First-principles data

[rVV10] InAl3P3Sb (P3m1), on the lattice of InAl3P3As (remark: without LO-TO splitting): top optical phonon = 467 cm-1
[DFT-r2SCAN] Ni-Cu-Al compound NiCuAl (Cmcm), -2.4% biaxial strain in the (010) plane: volume = 11.3 Å³/atom